DFT results

Compound & System & Theory & Remark & Energy of mixing from BN and AlN as such sheets [meV/atom] \\
\hline
AlB3N4 & ultrathin sheet & PBE+D3 & doubtful: the cell and its end members may not have kept one structure & 256.2 \\
Al3BN4 & ultrathin sheet & LDA & doubtful: the cell and its end members may not have kept one structure & 195.2 \\